Computed values

When Ag substituting for Si (Ag_Si) in zinc-blende Si₀.₅Ge₀.₅ (F4̄3m, no. 216) (an ordered alloy, charge -2, spin 1/2, about C1 symmetry, nucleus: Si with 4 Ge at 2.39 to 2.41 Å, 6.06 Å from the atom with the most spin) is calculated with DD-PBE0 on HSE06 geometries (remark: the isotropic part lacks core polarization), the A_iso(²⁹Si) is -17.9 MHz and the ²⁹Si anisotropic hyperfine parameter b (with A∥ = a + 2b) is -3.18 MHz.